- bare Ru(0001) slab, reaction [C2F3O2]* + HfCl4 → Cl* + [C2F3O2]HfCl3* at a full inhibitor layer of CF3COOH (bound by CF3COOH → C2O2F3* + ½ H2; 6.3 per nm²), less one molecule per cell,, 1.57 nm² surface unit cell: optB88-vdW//r2SCAN+rVV10 (remark: not checked against measurements) reaction energy from the separated reactants to the adsorbed products -0.86 eV
- bare W(110) slab, reaction MoCl5 → MoCl4* + Cl* at a full inhibitor layer of pyrrole (bound by pyrrole → C4H4N* + ½ H2; 4.7 per nm²), 1.48 nm² surface unit cell: rev-vdW-DF2//r2SCAN+rVV10 (remark: not checked against measurements) reaction energy from the separated reactants to the adsorbed products -0.81 eV
- the reaction O2* → 2 O* on Ir(111) precovered with 5.8 O per nm², 1.03 nm² cell: optB88-vdW//rev-vdW-DF2 (remark: not checked against measurements) surface reaction energy ΔE, each adsorbate in its own cell -1.79 eV
- a-TiO₂ (4.1 OH/nm²), reaction O-H* + Ru(EtCp)2 → O-Ru(EtCp)* + EtCpH (Ru(EtCp)2 = bis(ethylcyclopentadienyl)ruthenium) at a full inhibitor layer of acetylacetone (enol) (bound by Hacac + OH* → C5H7O2* + H2O; 2.0 per nm²), 1.46 nm² surface unit cell: optB88-vdW//r2SCAN+rVV10 (remark: not checked against measurements; one patch of a glass that a learned potential made) reaction energy from the separated reactants to the adsorbed products 0.32 eV, energy of the separated products relative to the separated reactants 0.41 eV
- surface reaction AlFI₂_ads → AlFI_ads + I_ads on RhAl(110), Al/Rh termination: rev-vdW-DF2 (remark: this method puts whole depositions too far uphill; a bond is so stretched that an adsorbate may be little more than its pieces; a pose with a barely broken bond is lower) surface reaction energy ΔE, each adsorbate in its own cell -0.03 eV
- bare Mo(110) slab, reaction PhPO3H2 → C6H6O3P* + H* (by O-H scission; PhPO3H2 = phenylphosphonic acid), 1.12 nm² surface unit cell: RPBE//r2SCAN+rVV10 (remark: not checked against measurements) reaction energy from the separated reactants to the adsorbed products -3.14 eV
- F/NH-terminated amorphous Si₃N₄ (4.3 F nm⁻², 4.3 NH nm⁻²), reaction F* + Hf(NMe2)4 → NMe2* + HfF(NMe2)3 (Hf(NMe2)4 = tetrakis(dimethylamido)hafnium), 1.16 nm² surface unit cell: ωB97M-V//r2SCAN+rVV10 (remark: not checked against measurements; its edge-sharing tetrahedra may be unusually reactive; one patch of a glass that a learned potential made; the gaseous product is hardly bound there; the slab has a lower form) reaction energy from the separated reactants to the adsorbed products -0.68 eV
- otherwise H-covered AlN(0001), reaction Al(CH3)3(g) + NH2* → NH(Al(CH3)2)* + CH4(g) (exchange with a surface group; the two bonds swap partners) at a surface Al atom, H on three top atoms in four, a neighbouring Al bears H, 1.00 nm² cell: RPBE//r2SCAN+rVV10 (remark: not checked against measurements; the surface rearranged as it relaxed) overall reaction energy, from separated reactants to separated products -1.13 eV
- otherwise clean GaAs(111)A-2×2, reaction CH3* + H* → CH4(g) (recombinative desorption) at two bonded surface atoms (Ga-CH3 and As-H), surface cell area 1.66 nm²: HSE06-D3(BJ)//r2SCAN+rVV10 (remark: not checked against measurements) reaction energy with products at infinite separation -0.41 eV, E_rxn, adsorbed final state, no desorption -0.58 eV, ΔE_des of the gaseous product 0.17 eV
- *SiF₂ → *SiF + *F on C54-TiSi₂(111) (Si-terminated): r2SCAN+rVV10//rev-vdW-DF2 (remark: not checked against measurements) surface reaction energy ΔE, each adsorbate in its own cell 0.54 eV
- the reaction Mo(NH)(OH)* → Mo(NH)* + OH* on Mo/N-terminated β-Mo2N(001): RPBE//rev-vdW-DF2 (remark: this method puts whole depositions too far uphill; the program warned about an electronic state) surface reaction energy ΔE, each adsorbate in its own cell 1.40 eV
- a-Al₂O₃ (7.2 OH/nm²), reaction [C4H9O3P]H* + Mo(NtBu)2(NMe2)2 → [C4H9O3P]Mo(NtBu)2(NMe2)* + HNMe2 (Mo(NtBu)2(NMe2)2 = bis(tert-butylimido)bis(dimethylamido)molybdenum) at a full inhibitor layer of butylphosphonic acid (bound by BuPO3H2 + OH* → PC4H10O3* + H2O; 5.4 per nm²), less one molecule per cell,, 1.11 nm² surface unit cell: optB88-vdW//r2SCAN+rVV10 (remark: not checked against measurements; a chelated product may be lower; one patch of a glass that a learned potential made; the reference layer relaxed to a lower form; the slab has a lower form) reaction energy from the separated reactants to the adsorbed products -1.88 eV, energy of the separated products relative to the separated reactants -1.53 eV
- the reaction Ta(N(CH3)2)4(NH)* → Ta(HN(CH3)2)(N(CH3)2)3N* on N-terminated ε-TaN(10-11): r2SCAN+rVV10//rev-vdW-DF2 (remark: this method puts whole depositions too far uphill) surface reaction energy ΔE, each adsorbate in its own cell -0.26 eV
- bare (100) face of TiN, reaction Ru(tmm)(CO)3 → Ru(tmm)(CO)2* + CO* (Ru(tmm)(CO)3 = tricarbonyl(trimethylenemethane)ruthenium) at a full inhibitor layer of HCOOH (bound by HCOOH → CHO2* + ½ H2; 5.6 per nm²), less one molecule per cell,, 1.78 nm² surface unit cell: rev-vdW-DF2//r2SCAN+rVV10 (remark: not checked against measurements) reaction energy from the separated reactants to the adsorbed products 0.29 eV
- loss of one H atom from adsorbed CHC to the surface, forming C2* and H*, on Al-terminated Al₃Ta(110): optB88-vdW//rev-vdW-DF2 (remark: not checked against measurements) surface reaction energy ΔE, each adsorbate in its own cell 0.74 eV
- the reaction Ti(CH3NCH2)(N(CH3)2)2(Cp)* → Ti(N(CH3)2)2(Cp)* + CH3NCH2* on Al-terminated γ-TiAl(110): rev-vdW-DF2 (remark: this method puts whole depositions too far uphill) surface reaction energy ΔE, each adsorbate in its own cell -1.32 eV
- F-transfer step from adsorbed CH₃F to the Rh(111) surface, CH₃F* → CH₃* + F*: r2SCAN+rVV10//rev-vdW-DF2 (remark: not checked against measurements; the slab's lower magnetic state isn't used) surface reaction energy ΔE, each adsorbate in its own cell -0.70 eV
- amorphous phase of HfAl₂O₅, reaction Al-O + NH3 → Al-NH2 + H-O of one molecule with one Al-O bond, single typical site: bond length 1.82 Å, Al under attack with 5 O neighbors, departing O with 3 Al neighbors and angles to the bond of 98° and 132°: PBE0-D3(BJ) on r2SCAN+rVV10 geometries (remark: the same calculation in r2SCAN+rVV10 missed its lab check on reaction energies; a learned potential made the glass; other bonds change too; the search is unsure in glasses with a metal; the attacked bond doesn't fully break) E(product) − E(empty glass) − E(free molecule) 1.44 eV
- otherwise H-covered Si(001)-2×1, with its top two layers of Ge, reaction Cl* + H* → HCl(g) (recombinative desorption) at neighbouring atoms of two dimers in one row (Ge-Cl and Ge-H), surface cell area 2.36 nm²: HSE06-D3(BJ)//r2SCAN+rVV10 (remark: not checked against measurements) reaction energy with products at infinite separation 2.41 eV, E_rxn, adsorbed final state, no desorption 2.04 eV, ΔE_des of the gaseous product 0.37 eV
- disordered RuO₂ layer on Ru(0001), with 3.8 OH per nm² (a model of ruthenium's native oxide), reaction SiMe2(NMe2)2 → SiMe2(NMe2)* + NMe2* (SiMe2(NMe2)2 = bis(dimethylamino)dimethylsilane), 1.57 nm² surface unit cell: optB88-vdW//r2SCAN+rVV10 (remark: not checked against measurements; its electronic state is in doubt; one patch of a glass that a learned potential made) reaction energy to the adsorbed products relative to the separated reactants (annealed surface) -2.25 eV
- loss of one I atom from adsorbed MoI₃ to the surface, forming MoI₂* and I*, on Si-terminated Mo₃Si(110): optB88-vdW//rev-vdW-DF2 (remark: this method puts whole depositions too far uphill) surface reaction energy ΔE, each adsorbate in its own cell 0.12 eV
- bare Cu(111) slab, reaction HfCp(NMe2)3 → C11H22HfN3* + H* (by C-H scission; HfCp(NMe2)3 = (cyclopentadienyl)tris(dimethylamido)hafnium) at a full inhibitor layer of hexafluoroacetylacetone (enol) (bound by Hhfac → C5HO2F6* + ½ H2; 2.7 per nm²), less one molecule per cell,, 1.48 nm² surface unit cell: rev-vdW-DF2//r2SCAN+rVV10 (remark: not checked against measurements; a product has no bond to the surface, and might desorb; the inhibitors move aside, over an unknown barrier) reaction energy from the separated reactants to the adsorbed products -0.77 eV
- surface reaction PF₂_ads → PF_ads + F_ads on IrAl(110), Al/Ir termination: rev-vdW-DF2 (remark: not checked against measurements; an adsorbate has partly split) surface reaction energy ΔE, each adsorbate in its own cell 0.19 eV
- methylated amorphous SiO₂ with 2.8 × 10¹⁴ Si-CH₃/cm² and 1.4 × 10¹⁴ OH/cm² (SiOCH model), reaction O-[C3H9Si]* + Hf(NMe2)4 → O-Hf(NMe2)3* + [C3H9Si]NMe2 (Hf(NMe2)4 = tetrakis(dimethylamido)hafnium) at a full inhibitor layer of (dimethylamino)trimethylsilane (bound by SiMe3(NMe2) + H* → SiC3H9* + C2H7N; 0.7 per nm²), 1.45 nm² surface unit cell: r2SCAN+rVV10 (remark: not checked against measurements; one patch of a glass that a learned potential made; the slab may have a lower form) reaction energy from the separated reactants to the adsorbed products -0.84 eV, energy of the separated products relative to the separated reactants -0.58 eV